Calculated properties

We ran r2SCAN+rVV10//rev-vdW-DF2 on the surface reaction CH3C(CH)(CH3)NH2(ads) + O(ads) → CH3C(C)(CH3)NH2(ads) + OH(ads) on W(110) (remark: not checked against measurements) and found that its ΔE_rxn (species adsorbed separately) is 0.52 eV.
We ran RPBE//rev-vdW-DF2 on the reaction Zr(Cp)* + H* → Zr* + CpH* on Al-terminated D023-ZrAl3(110) (remark: this method puts whole depositions too far uphill) and found that its ΔE_rxn (species adsorbed separately) is 2.21 eV.
When the reaction SH* → S* + H* (decomposition of an adsorbed fragment; the group's H moves to a surface As atom that is three or more bonds from its site, and its S atom bonds to a surface Ga atom that is two bonds from its site) at a threefold atom at the trench's edge and the dimer atom that it bears (Ga-SH and As-H) on otherwise clean GaAs(001)-β2(2×4) (2.55 nm² cell) is calculated with HSE06-D3(BJ)//r2SCAN+rVV10 (remark: not checked against measurements), the energy of reaction is 0.70 eV.
We ran rev-vdW-DF2 on the reaction SiH4* + F* → SiH3* + HF* on Ru(0001) precovered with 11.8 F per nm² (1.02 nm² cell) (remark: not checked against measurements; an adsorbed state may be short-lived) and found that its ΔE_rxn (species adsorbed separately) is -1.12 eV.
We ran r2SCAN on r2SCAN+rVV10 geometries on the reaction Zr-O + NH3 → Zr-NH2 + H-O of one molecule with one Zr-O bond in non-crystalline Zr2Al2O7 (average of 3 typical bonds) (remark: the same calculation in r2SCAN+rVV10 missed its lab check on reaction energies; a learned potential made the glass; the search is unsure in glasses with a metal; at some sites the attacked bond doesn't fully break; at some sites it includes a lasting rearrangement of the glass) and found that its E(product) − E(empty glass) − E(free molecule) is 2.70 eV.
We ran RPBE//rev-vdW-DF2 on opening of the adsorbed cyclo[C(CH)CCCHCH] ring into CHC(C)CHCHC* on Al-terminated Ni2Al3(10-11) (remark: not checked against measurements) and found that its ΔE_rxn (species adsorbed separately) is 0.51 eV.
When the cleavage of AlH3Cl* into AlH2Cl* and H* on Al/Cu-terminated η2-CuAl(001) (setting with b shortest and a longest) is calculated with RPBE//rev-vdW-DF2 (remark: this method puts whole depositions too far uphill), the ΔE_rxn (species adsorbed separately) is 0.22 eV.
We ran r2SCAN+rVV10 on the reaction Zn-O + CH3OH → Zn-OCH3 + H-O of one molecule with one Zn-O bond in amorphous InGaZnO4 (at one 2.05 Å bond picked for a low transition state, with the attacked Zn bonded to 4 O, and the leaving O to 2 Ga and 2 Zn at angles of 99°, 113° and 126° to the bond) (remark: this method missed its lab check on reaction energies; a learned potential made the glass; other bonds change too; the search is unsure in glasses with a metal; the molecule falls apart with no barrier) and found that its E(product) − E(empty glass) − E(free molecule) is 0.55 eV.
We ran rev-vdW-DF2 on the reaction TiF4* + SiH3* → TiF3* + SiH3F* on Si/Ti-terminated Ti5Si3(0001) (remark: this method puts whole depositions too far uphill; the program warned about an electronic state) and found that its ΔE_rxn (species adsorbed separately) is -0.19 eV.
When SiI2* dissociation to SiI* + I* on the CoSi2(110) surface exposing both Co and Si is calculated with RPBE//rev-vdW-DF2 (remark: not checked against measurements; an adsorbate has partly split), the ΔE_rxn (species adsorbed separately) is -0.71 eV.
We ran PBE0-D3(BJ) on r2SCAN+rVV10 geometries on the reaction Si-N + HBr → Si-Br + H-N of one molecule with one Si-N bond in non-crystalline Hf2Si2O5N2 (at one 1.78 Å bond picked for a low product and as typical, with the attacked Si bonded to 3 O and 1 N, and the leaving N to 3 Si at angles of 116° and 120° to the bond) (remark: the same calculation in r2SCAN+rVV10 missed its lab check on reaction energies; a learned potential made the glass; the search is unsure in glasses with a metal; the molecule falls apart with next to no barrier) and found that its E(product) − E(empty glass) − E(free molecule) is -0.77 eV.
When SiOC(CF3)(CHC(CF3)(O))* dissociation to Si* + hfac* on the (100) facet of iridium (hfac: hexafluoroacetylacetonate) is calculated with optB88-vdW//rev-vdW-DF2 (remark: not checked against measurements), the ΔE_rxn (species adsorbed separately) is -0.52 eV.